DFT results

| formula | symmetry | system | functional | remark | bulk modulus [GPa] |
|---|---|---|---|---|---|
| CoMoSi | Pnma | - | PBEsol | - | 263 |
| Co4Ta5W | P4/mmm | fixed Ta5WMo4 cell | r2SCAN | - | 138 |
| Ti3Te4 | R-3 | - | PET-OMat-S (machine-learned potential) | - | 29 |
| IrLiSnTi | F-43m | fixed LiHfIrSn cell | PET-OMat-S (machine-learned potential) | - | 106 |
| AsRhS | Pmn21 | - | r2SCAN | - | 150 |
| CoNi4 | I4/m | - | MACE-MPA-0 (machine-learned potential) | - | 219 |
| Cu2Pt3 | R-3m | - | PBEsol | - | 238 |
| C3Ta3TiW2 | P3m1 | - | r2SCAN | doubtful: the cell is unstable against strain in DFT | 271 |
| CoNi5Pd3Pt | Pmm2 | - | MACE-MPA-0 (machine-learned potential) | - | 191 |
| AuOSeY | Cmme | - | SevenNet-l3i5 (machine-learned potential) | - | 82 |
| MoTa7 | P4/mmm | - | SevenNet-0 (machine-learned potential) | - | 205 |
| Ru6Sn5P | Immm | - | PBEsol | - | 201 |
| NaBa2PtO6 | P4/mmm | - | SevenNet-0 (machine-learned potential) | - | 94 |
| B6MgV2 | P6/mmm | - | PET-MAD-S 1.6 (machine-learned potential) | - | 179 |
| C5HfMoTi3 | R3m | - | PET-OMat-S (machine-learned potential) | - | 264 |
| AgAlCoCu | Pmmm | - | EAM (force field) | doubtful: it relaxed to a cell whose proportions differ from the given one's by over 8% | 129 |
| MgZrSe2 | P63/mmc | - | SOGGA11 | - | 87 |
| AsCa4ClSe2 | I4/mmm | - | PBEsol | - | 46 |
| Ni8Sn3 | C2/m | - | SevenNet-0 (machine-learned potential) | - | 158 |
| ordered Rb1.5KLi0.5As | R-3m | - | r2SCAN | - | 15 |
| Ti5Cu4Al | P4/mmm | on the lattice of Ti5Ru4Al | PBEsol | - | 136 |
| BiCa2O6Zr | P21/c | - | SevenNet-l3i5 (machine-learned potential) | - | 130 |
| Al4AsSb3 | I-42m | - | vdW-DF-C09 | - | 58 |
| AuIn4Pd | P4/mmm | - | PET-OMat-S (machine-learned potential) | - | 56 |